Simulation summary

| compound | symmetry | case | functional | remark | equilibrium log₁₀[c_pair/(c1 c2)] in dilute solution at 100 °C (c1 and c2 for unpaired atoms, all concentrations per host atom) | equilibrium log₁₀[c_pair/(c1 c2)] in dilute solution at 400 °C (c1 and c2 for unpaired atoms, all concentrations per host atom) |
|---|---|---|---|---|---|---|
| CuAl₂ (copper dialuminide) | I4/mcm | Ti_Al-C_i pair, structure: θ phase, supercell size: 96 sites | PBEsol on rescaled r2SCAN geometries | not checked against measurements; the interaction reaches far, so further shells and periodic images may matter; may not be converged with the k-mesh; only an order of magnitude, with no vibrational entropy | 4.3 | 2.9 |